According to r²SCAN, GaRu2La2 (Cmce) has an absorption of a small sphere in water (400 to 700 nm) of 11 μm²/μm³ and an absorption of a small sphere in water (700 to 1350 nm) of 3.7 μm²/μm³.

At the r²SCAN level, PdBaGe2 (R-3m) shows an absorption of a small sphere in water (400 to 700 nm) of 17 μm²/μm³ and an absorption of a small sphere in water (700 to 1350 nm) of 7.2 μm²/μm³.

At the r²SCAN level, Sc2Pt2Zn3 (C2/m) shows an absorption of a small sphere in water (400 to 700 nm) of 21 μm²/μm³ and an absorption of a small sphere in water (700 to 1350 nm) of 5.3 μm²/μm³.

At the r²SCAN level, Al5AuRu4 (P4/mmm) shows an absorption of a small sphere in water (400 to 700 nm) of 20 μm²/μm³ and an absorption of a small sphere in water (700 to 1350 nm) of 9.5 μm²/μm³.

According to r²SCAN, Y3AlN2 (P63/mmc) has an absorption of a small sphere in water (400 to 700 nm) of 27 μm²/μm³ and an absorption of a small sphere in water (700 to 1350 nm) of 8.4 μm²/μm³.

According to r²SCAN, InZr6Sc (P4/mmm) has an absorption of a small sphere in water (400 to 700 nm) of 16 μm²/μm³ and an absorption of a small sphere in water (700 to 1350 nm) of 4.0 μm²/μm³.

At the r²SCAN level, AlRu3Nb2 (Cmmm) shows an absorption of a small sphere in water (400 to 700 nm) of 6.8 μm²/μm³ and an absorption of a small sphere in water (700 to 1350 nm) of 3.5 μm²/μm³.

At the r²SCAN level, platinum monogermanide (PtGe) (P63/mmc) shows an absorption of a small sphere in water (400 to 700 nm) of 17 μm²/μm³ and an absorption of a small sphere in water (700 to 1350 nm) of 7.0 μm²/μm³.